Calculated properties

[TASK] O vacancy close to the o-HfO2(100)/a-SiO2 heterointerface, 2.1 Å into the amorphous SiO2 from interface 2, at a site bonded to 2 Si (remark: one site in one model; shallow levels aren't counted): stable charge state with the Fermi level at the VBM of orthorhombic HfO2 = 2 e, lowest-formation-energy charge state at the CBM of orthorhombic HfO2 = 0.00 e